DFT results

TaNb2N5 in Cmcm, (023) surface by r2SCAN meta-GGA -> γ_surf 1.16 J m⁻²
c-Zr3N4(100) surface in I-43d, No. 220 by r2SCAN meta-GGA -> γ_surf 2.10 J m⁻²
Sc-Zr-Nb-Fe compound ScZr2NbFe8 in P3m1, No. 156, (01-12) facet by r²SCAN+rVV10 -> γ_surf 2.74 J m⁻²
Ba-Sr-Ag-Bi compound BaSr3Ag4Bi4 in P-3m1, No. 164, (10-14) facet by r²SCAN+rVV10 -> γ_surf 0.70 J m⁻²
CsBiMn4Te3 (cesium bismuth manganese telluride) in Amm2, No. 38, (110) facet by r2SCAN meta-GGA -> γ_surf 0.44 J m⁻²
TiWN2 (titanium tungsten nitride) in P6_3/mmc, No. 194, (10-12) facet by r2SCAN meta-GGA -> γ_surf 1.63 J m⁻²
Fe-Co-Rh compound Fe6CoRh5 in Immm, No. 71, (112) facet by r2SCAN meta-GGA -> γ_surf 2.35 J m⁻²
chalcopyrite FeCuSe2(112) surface by r2SCAN meta-GGA (remark: may be polar) -> γ_surf 0.53 J m⁻²